First-principles data

formula & space group & system & functional & remark & result \\
\hline
orthorhombic ordered MoSe₁.₅Te₀.₅ & Imm2 & +3% (010) biaxial strain, out-of-plane dimension fixed & LDA & doubtful: the gap is so narrow that the bands may be inverted & CBM effective mass 0.66 m0 \\
hexagonal Y2O2S & P-3m1 & - & SevenNet-0 (machine-learned potential) & - & average volume per atom 17 Å³/atom \\
tetragonal ordered Cd₀.₂₅Hg₀.₇₅Br₂ & P4̄2m & ε_biax = -2% in the (001) plane & PBE+D3(BJ) & - & relative change in the (001) interplanar spacing 3.124 % \\
rhombohedral C1 Hf1 N3 Ti3 & R3m & - & optB88-vdW & - & near-Fermi-level density of states (DOS, window half-width ≈ 0.2 eV) 0.360 states/eV per atom \\